Computed values

formula & space group & system & theory & remark & result \\
\hline
IrPd2 & Pnma & - & PBEsol & - & density 15.63 g/cm³; mean distance to the nearest neighbour 2.664 Å; lattice constant a 5.467 Å; lattice constant b 3.852 Å; lattice constant c 8.174 Å; mean distance from the Ir site to its 12 nearest neighbours 2.721 Å \\
uranium diarsenide (UAs$_{2}$) & Pnma & (100) in-plane biaxial strain of +3.6% & HSE06 & - & net magnetic moment 0.7 μB/atom \\
Mo$_{2}$Co$_{3}$Al & Cmmm & at 6 GPa & vdW-DF-cx & - & computed band gap 0.0 eV \\
rhombohedral sulphur & R-3 & +2.25% biaxial strain parallel to (0001), zero out-of-plane strain & r²SCAN & - & computed smallest direct gap 2.567 eV \\
RuOCl$_{2}$ & Immm & at 4 GPa & HSE06+D3(BJ) & - & density of states within about 0.2 eV of the Fermi level 0.186 states/eV per atom; mean Fermi velocity 9.375 10⁵ m/s \\
Mo$_{2}$Au & I4/mmm & - & HSE06 & - & computed band gap 0.0 eV \\
Co$_{4}$Rh$_{5}$Zn & P4/mmm & +2% uniaxial deformation along [100], cell otherwise fixed & PBEsol & - & density of states within about 0.2 eV of the Fermi level 1.521 states/eV per atom; spin polarisation near the Fermi level -2.18 %; largest spin moment on one atom 1.652 μB; uniaxial stress, positive in tension 6.587 GPa \\
Mo$_{4}$GaC$_{2}$P & P-6m2 & - & SCAN+rVV10 & - & volume 13 Å³/atom \\
HfZrMo$_{2}$N$_{4}$ & P3m1 & - & PBEsol+DMFT & - & largest lasting moment of a d shell in the paramagnet 0.158 μB; largest instantaneous moment of a d shell 1.785 μB; mass enhancement of the quasiparticles 1.129 \\
MgLa$_{2}$Cu$_{3}$Al$_{4}$ & P-4m2 & (100) in-plane biaxial strain of -2.4% & PET-OMat-S (machine-learned potential) & - & energy relative to the unstrained cell 8.656 meV/atom; mean in-plane stress, positive in tension -3.099 GPa \\
AgCu$_{2}$I$_{4}$ & P-42m & - & r²SCAN & - & formation energy -0.4 eV/atom \\
Na$_{4}$K$_{2}$I$_{5}$Cl & C2/m & +2.4% [010]/[001] shear strain & PBEsol & - & hole mass (harmonic mean over directions) 0.898 m_e; energy relative to the unstrained cell 0.467 meV/atom; shear stress 0.185 GPa \\
BaLa$_{2}$ZnS$_{5}$ & I4/mcm & - & r2SCAN-L & - & computed band gap 1.7 eV \\
Fe$_{6}$In$_{2}$SnSb & P-6m2 & cell parameters taken from Pd$_{6}$In$_{2}$SnSb & GAM & - & density of states within about 0.2 eV of the Fermi level 0.950 states/eV per atom; spin polarisation near the Fermi level -65.76 %; largest spin moment on one atom 2.989 μB \\
C9H7N5 & P-1 & at 4.5 GPa & HSE06+D3 & - & computed band gap 4.5 eV \\
CdGa$_{3}$ & Cmmm & - & LDA & doubtful: it includes the strain energy of another functional's geometry & formation energy 0.1 eV/atom \\
BaAuPdGe2 & #119 & - & SevenNet-0 (machine-learned potential) & - & volume 23 Å³/atom \\
HfTa$_{3}$Nb$_{4}$ & P4/mmm & - & GAM & - & computed band gap 0.0 eV \\
Pt$_{7}$Co & Fm-3m & cell parameters taken from Ru$_{7}$Co & PBEsol & - & mean distance to the nearest neighbour 2.640 Å; mean distance from the Pt site to its 12 nearest neighbours 2.640 Å \\
LiAgSn2Te2F2 & P-4m2 & - & PBEsol & - & density 6.447 g/cm³; mean distance to the nearest neighbour 2.662 Å; lattice constant a 4.178 Å; lattice constant c 9.523 Å; mean distance from the Sn site to its 4 nearest neighbours 2.518 Å \\
Cd$_{5}$ZnS$_{5}$Te & P3m1 & - & r²SCAN & - & volume 26 Å³/atom \\
TaVSi6C8 & Pm & +1.5% uniaxial strain along [100] & r²SCAN & - & density of states within about 0.4 eV of the Fermi level 0.191 states/eV per atom; spin polarisation near the Fermi level 2.85 %; largest spin moment on one atom 0.790 μB; energy relative to the unstrained cell 3.150 meV/atom; uniaxial stress, positive in tension 6.136 GPa \\
V$_{2}$Re$_{7}$ & P-3m1 & - & optB88-vdW & doubtful: it includes the strain energy of another functional's geometry & formation energy 0.0 eV/atom \\
ScMnPb & P4/nmm & cell parameters taken from ScMnGe & LDA & - & net magnetic moment 0.6 μB/atom \\
Mo$_{2}$ZrSe$_{5}$Te & P3m1 & - & r²SCAN & - & density of states within about 0.2 eV of the Fermi level 0.350 states/eV per atom \\
MgCdPd$_{4}$Ga$_{2}$ & P4/mmm & - & PBEsol & - & bulk modulus 144 GPa \\
TiLiAu & I4mm & - & LDA & not the ground state; doubtful: it includes the strain energy of another functional's geometry & formation energy -0.2 eV/atom \\
BNH$_{5}$I & Cmc2$_{1}$ & - & SevenNet-l3i5+D3(BJ) (machine-learned potential) & - & volume 12 Å³/atom \\
GdSbO$_{4}$ & I4$_{1}$/a & - & PBEsol & - & density 7.424 g/cm³; mean distance to the nearest neighbour 1.982 Å; lattice constant a 5.247 Å; lattice constant c 11.15 Å; mean distance from the Sb site to its 4 nearest neighbours 1.909 Å \\
orthorhombic trizirconium tetranitride & - & - & PBEsol & - & elastic Debye temperature 561.0 K \\
LiNaAl$_{2}$Se$_{4}$ & Amm2 & - & HSE06 & - & energy relative to the I-42m order 7.056 meV/atom \\
rutile MoO2 & P42/mnm & - & r²SCAN & - & density of states within about 0.2 eV of the Fermi level 0.205 states/eV per atom; spin polarisation near the Fermi level 100 %; largest spin moment on one atom 1.364 μB \\